Calculated properties

With r2SCAN+rVV10 shifted to the HSE06 gap, we obtain for monoclinic C<sub>13</sub>H<sub>14</sub>CdCl<sub>2</sub>N<sub>2</sub> (#13) an index of refraction for b-polarized light (589 nm) of 1.81, a n (λ = 589 nm, E at 30° to c) of 1.89 and a refractive index at 589 nm in a direction 49° from the a axis of 1.94.

With r2SCAN shifted to the HSE06 gap + spin-orbit coupling, we obtain for rhombohedral Sn<sub>2</sub>PbI<sub>6</sub> (#166) a n(E ⊥ c) at 589 nm of 3.06 and an index of refraction along c at a wavelength of 589 nm of 2.88.

With r2SCAN+rVV10 shifted to the HSE06 gap, we obtain for K3GaS3 (C2/m) a n (λ = 589 nm, E at 35° to c) of 1.91, an index of refraction for b-polarized light (589 nm) of 1.97 and a refractive index at 589 nm in a direction 47° from the a axis of 1.98.

Calculations on monoclinic PdAgCl<sub>3</sub> (#12) with r2SCAN+rVV10 shifted to the HSE06 gap yield a n (λ = 589 nm, E at 34° to c) of 2.02, a refractive index at 589 nm in a direction 41° from the a axis of 2.64 and an index of refraction for b-polarized light (589 nm) of 2.86.

With r2SCAN+rVV10 shifted to the HSE06 gap, we obtain for orthorhombic ThAuNaSe<sub>3</sub> (#63) a refractive index n along [100] at λ = 589 nm of 3.14, an index of refraction for b-polarized light (589 nm) of 2.90 and an index of refraction along c at a wavelength of 589 nm of 2.99.

With r2SCAN+rVV10 shifted to the HSE06 gap, we obtain for triclinic C<sub>22</sub>H<sub>28</sub>Cd<sub>2</sub>Cl<sub>2</sub>N<sub>4</sub>O<sub>6</sub> (#2) a refractive index at 589 nm in a direction 26° from the a axis of 1.54, a n (λ = 589 nm, E at 45° to c) of 1.76 and a refractive index for 589 nm light polarised at an angle of 23° to the b-axis of 1.85.

Calculations on tetragonal Fe<sub>2</sub>Ba<sub>3</sub>O<sub>6</sub> (#139) with r2SCAN+U shifted to the HSE06 gap yield a n(E ⊥ c) at 589 nm of 2.17 and an index of refraction along c at a wavelength of 589 nm of 2.11.

With r2SCAN shifted to the HSE06 gap, we obtain for CdF6GaNa (#163) a n(E ⊥ c) at 589 nm of 1.47 and an index of refraction along c at a wavelength of 589 nm of 1.46.

With r2SCAN+rVV10 shifted to the HSE06 gap, we obtain for monoclinic GaCs<sub>3</sub>Se<sub>3</sub> (#14) an index of refraction for b-polarized light (589 nm) of 2.13, a 589 nm index of refraction with vibration direction approximately normal to (100) of 2.15 and a n (λ = 589 nm, E at 3° to c) of 2.18.

With r2SCAN+U shifted to the HSE06 gap, we obtain for monoclinic Ti<sub>2</sub>FeKO<sub>6</sub> (#15) a n (λ = 589 nm, E at 21° to c) of 1.91, an index of refraction for b-polarized light (589 nm) of 1.97 and a refractive index at 589 nm in a direction 44° from the a axis of 2.00.

Calculations on monoclinic MoVNaO<sub>6</sub> (#8) with r2SCAN shifted to the HSE06 gap yield a n (λ = 589 nm, E at 5° to c) of 2.08, an index of refraction for b-polarized light (589 nm) of 2.09 and a 589 nm index of refraction with vibration direction approximately normal to (100) of 2.32.

Calculations on C3H19NNa2O12P2 (P-1) with r2SCAN+rVV10 shifted to the HSE06 gap yield a refractive index for 589 nm light polarised at an angle of 40° to the b-axis of 1.56, a n (λ = 589 nm, E at 18° to c) of 1.57 and a refractive index at 589 nm in a direction 22° from the a axis of 1.58.